Simulation summary

## Sn₂Se₃Te (P3m1)
r2SCAN+D3(BJ) results
remark: without LO-TO splitting
maximum zone-center phonon frequency (no LO-TO splitting): 246 cm-1

## YScIn₂N₄ (Cm)
PET-OMAD-S (machine-learned potential) results
remark: without LO-TO splitting
maximum zone-center phonon frequency (no LO-TO splitting): 571 cm-1

## K3Na6As2P (Immm), +3% biaxial strain in the (010) plane, other dimensions held
r²SCAN results
remark: without LO-TO splitting
maximum zone-center phonon frequency (no LO-TO splitting): 198 cm-1

## Pb₄CdSTe₄ (R3̄m)
PET-OMat-S (machine-learned potential) results
remark: without LO-TO splitting
maximum zone-center phonon frequency (no LO-TO splitting): 181 cm-1

## IBrCl₂ (P1̄), at 2 GPa
HSE06+D3 results
remark: without LO-TO splitting
maximum zone-center phonon frequency (no LO-TO splitting): 331 cm-1

## Pd₃Cd (Pm3̄m)
rev-vdW-DF2 results
remark: without LO-TO splitting
maximum zone-center phonon frequency (no LO-TO splitting): 203 cm-1

## ZnHgS₂ (Pmn2₁)
HSE results
remark: without LO-TO splitting
maximum zone-center phonon frequency (no LO-TO splitting): 328 cm-1

## Hg₂SiSeS₃ (P1)
PET-OMAD-S (machine-learned potential) results
remark: without LO-TO splitting
maximum zone-center phonon frequency (no LO-TO splitting): 499 cm-1

## Hg₂Zn₂STe₂Se (Pm)
Stillinger-Weber (force field) results
remark: without LO-TO splitting
maximum zone-center phonon frequency (no LO-TO splitting): 397 cm-1

## B2 MnPd, -2.4% biaxial strain in the (001) plane
GGA-PBEsol results
remark: not the ground state; without LO-TO splitting
maximum zone-center phonon frequency (no LO-TO splitting): 217 cm-1

## FePd2Cu (P4/mmm), -0.75% uniaxial strain along [001]
EAM (force field) results
remark: without LO-TO splitting
maximum zone-center phonon frequency (no LO-TO splitting): 246 cm-1

## Ga₂Te₅ (I4/m)
r²SCAN results
remark: without LO-TO splitting
maximum zone-center phonon frequency (no LO-TO splitting): 233 cm-1